First-principles data

Formula & Space group & Case & Functional & Remark & Result \\
\hline
Pb4CdSTe4 & R-3m & +1% uniaxial strain along [1-100] & r2SCAN & - & calculated energy band gap 0.7 eV \\
CoAg$_3$C$_6$As$_6$ & P$\bar{3}$1m, trigonal & - & LDA & doubtful: it relaxed to a cell whose proportions differ from the given one's by over 8% & calculated energy band gap 0.5 eV \\
Ti$_2$IrAl$_5$ & C222, orthorhombic & - & HISS+SOC & - & calculated energy band gap 0.0 eV \\
Ga4AlP4As & Imm2 & -0.8% biaxial strain in the (010) plane & r2SCAN & - & lowest Γ-point phonon frequency excluding acoustic modes (imaginary reported as negative) 72.71 1/cm; orientationally averaged electronic relative permittivity ε$_r$,∞ 9.210; polarization-averaged long-wavelength refractive index 3.035 \\